DFT results

TiLi2Ag2S4 in I-42m, -1% axial strain in the [001] direction
functional: GGA-PBEsol
median photon energy hν for optical transitions: 4.014 eV
strain energy: 0.221 meV per atom
axial stress under uniaxial loading (tensile positive): -0.310 GPa